Simulation summary

amorphous indium gallium zinc oxide with an atomic ratio of In:Ga:Zn = 4:1:1, O atom (neighbours Ga at 1.96 Å (which has 4 O), In at 2.11 Å (5 O), In at 2.16 Å (5 O), In at 2.65 Å (6 O); 1.96 Å from the defect) at an O vacancy (charge +2; the missing O was bonded to 3 In and 1 Ga; nearest metals In at 2.2 Å, In at 2.3 Å, In at 2.4 Å, Ga at 2.4 Å and In at 3.1 Å); r2SCAN ΔSCF (remark: not checked against measurements; a learned potential made the glass; without the cell's charged background, about 0.2 eV higher per unit of positive charge); core-level O 1s binding-energy shift (relative to its element's mean in the defect-free film) 0.65 eV
amorphous InGaZnO4 of low density (5.53 g/cm³), O atom (neighbours Ga at 1.82 Å (which has 4 O), Zn at 1.89 Å (4 O), Zn at 1.90 Å (5 O)), defect-free, quenched sample 6; LAK ΔSCF on r2SCAN geometries (remark: not checked against measurements; a learned potential made the glass); core-level O 1s binding-energy shift (relative to its element's mean in the defect-free film) -0.31 eV
α-cristobalite SiO2(101) with 4.9 single silanols per nm², O atom (in Cl3HHfInO2; bonded to H and In; accepting an H bond from O) of the adsorbed product of the step In-O-H* + HfCl4 → In-O-HfCl3* + HCl (earlier: InMe3 binds at O-H and loses Me as CH4, then H2O replaces the grafted group's Me with OH, releasing CH4 (twice)), coverage 0.61 per nm²; PBEsol ΔSCF on r2SCAN+rVV10 geometries (remark: not checked against measurements; the product may have lower forms); core-level O 1s binding-energy shift (relative to O bonded to 2 H in gaseous H2O) -2.11 eV
ruthenium (0001) bearing a complete H adlayer in the fcc positions, O atom (bonded to N) of intact adsorbed NO, surface coverage 0.99 nm⁻²; PBEsol ΔSCF on r2SCAN+rVV10 geometries (remark: not checked against measurements; a bond of the surface opens); core-level O 1s binding-energy shift (relative to O bonded to 2 H in gaseous H2O, after adding the adsorbate-free surface's work function) -4.23 eV